Computed values

r²SCAN+rVV10 run on α-cristobalite SiO2(101) with 4.9 single silanols per nm², surface O atom (bonded to Si, and to Ga of the adsorbate; accepting an H bond from O; 0.4 Å below the adsorbate-free surface's top heavy atom) beside the adsorbed product of the step O-H* + GaEt3 → O-GaEt2* + C2H6, coverage 0.61 per nm² (remark: the product may have lower forms) finished: bond length O-Si = 1.60 Å, bond length O-Ga (to the adsorbate) = 1.89 Å, hydrogen-bond length from H to its acceptor (accepted from O) = 2.13 Å